Computed values

When the (001) surface of Ca2NF in Fd-3m (9.9 Å film) is calculated with r2SCAN+D3(BJ), the E_surf is 0.87 J m-2. We ran MACE-MPA-0 (machine-learned potential) on a neutral In interstitial in Sc6InS4 in P2_1/m (44-atom supercell, referenced to the pure elements) and found that its formation energy is 3.16 eV. We ran r²SCAN on a (001)-oriented surface of ScPdIn2 in Cmcm (thickness t = 3.6 Å) and found that its workfunction is 3.91 eV. When a (10-11)-oriented surface of Mg3Zr2 in R-3m (thickness t = 11.0 Å) is calculated with HSE, the computed E_gap is 0.00 eV. We ran r²SCAN on a Sn-for-Sb substitution (4-fold site) in Sr2Pd4PSb3 in P-4m2 (1 out of 12) and found that its substitution energy is 0.21 eV. We ran rev-vdW-DF2 on a neutral Sn vacancy defect (4-fold site) in Sr2Rh4Sn3Sb in P-4m2 (30-atom supercell, referenced to the pure elements) (remark: doubtful: it includes the strain energy of another functional's geometry) and found that its formation energy is 1.88 eV. When a neutral La-on-Co antisite in LaCoGa6 in P4/mmm (32-atom cell, from the pure elements) is calculated with GGA-PBEsol, the formation energy is 3.71 eV. We ran HSE on a (010)-oriented surface of Sr2SiO4 in Fddd (thickness t = 5.1 Å) and found that its electron affinity is 1.97 eV. We ran r²SCAN on a neutral Te vacancy defect (next to 3 Hg and 1 Zn) in MgHgZn2Te4 in P3m1 (32 atoms per supercell) and found that its computed widest gap in the density of states around EF is 0.412 eV and its computed ε(lowest unoccupied) − ε(highest occupied) is 0.412 eV. When an Au-for-Ge substitution in Y5Ge3 in P6_3/mcm (1 out of 12) is calculated with vdW-DF (remark: doubtful: it includes the strain energy of another functional's geometry), the substitution energy is 0.73 eV. We ran r2SCAN+SOC on a (001)-oriented surface of Mg2LaY2 in Cmcm (thickness t = 8.2 Å) (remark: doubtful: it includes the strain energy of another functional's geometry) and found that its E_surf is 0.94 J m-2. We ran PET-OMat-S (machine-learned potential) on a Bi-for-Sc substitution (site 1 of 3) in Y3Sc5S8 in R-3m (1 out of 10) and found that its substitution energy is 3.79 eV. We ran HSE on a neutral Pt interstitial in Zr6PtGe2 in P31m (27 atoms per supercell) and found that its density of electronic states g(E) within roughly 0.4 eV on either side of the Fermi level is 0.637 states/eV per atom. We ran MACE-MPA-0 (machine-learned potential) on La2FeAlC in P4/mmm and found that its modulus of rigidity (Hill average) is 31.19 GPa, its E_VRH is 81.76 GPa, its C11 is 125.7 GPa, its C12 is 34.81 GPa, its C13 is 36.43 GPa and its C33 is 192.3 GPa. When Cu2P in P4/nmm is calculated with GGA-PBEsol, the bulk elastic modulus is 142 GPa. We ran r²SCAN on a (11-20)-oriented surface of NiAs-type TiSe (thickness t = 6.7 Å) and found that its workfunction is 4.02 eV. We ran HSE on the (110) surface of BeGeAs2 in I-42d (15.3 Å film) and found that its computed minimum vertical band gap is 1.529 eV. We ran OFR2 on MnPt5 in C2/m (remark: not the ground state) and found that its magnetic moment is 0.72 μB/atom. We ran SG4 on a Ga-for-Ge substitution (site 1 of 2) in BeCdGe2As4 in I-4 (1 out of 10) and found that its computed widest gap in the density of states around EF is 0.398 eV and its computed ε(lowest unoccupied) − ε(highest occupied) is 0.000 eV. We ran mBEEF on KLiHgF6 in P312 and found that its density of electronic states g(E) within roughly 0.2 eV on either side of the Fermi level is 1.133 states/eV per atom. When Hf2PdAg3 in P4mm is calculated with GGA-PBEsol, the density of electronic states g(E) within roughly 0.4 eV on either side of the Fermi level is 0.415 states/eV per atom. When the (110) surface of MgAgSn in F-43m (13.7 Å film) is calculated with HSE, the workfunction is 4.24 eV. We ran HSE on a neutral Xe interstitial in CaLa3Se4 in Pm-3m (32-atom cell, from the pure elements) (remark: doubtful: it includes the strain energy of another functional's geometry) and found that its formation energy is 6.42 eV. We ran r²SCAN on a (100)-oriented surface of SrRuAgP in P4/nmm (thickness t = 7.9 Å) and found that its average nearest-neighbour interatomic distance is 2.617 Å, its z_max − z_min of the slab's atomic positions is 6.185 Å and its closest atom–atom distance is 2.271 Å.